compound & symmetry & case & functional & maximum long-time d-shell magnetic moment in the paramagnetic phase [μB] & maximum instantaneous local moment of a d shell [μB] \\
\hline
La$_{2}$Fe$_{2}$In & P4/mbm & substitutional Sn on the In site, 1 in 6 & PBEsol+DMFT & 1.961 & 2.431 \\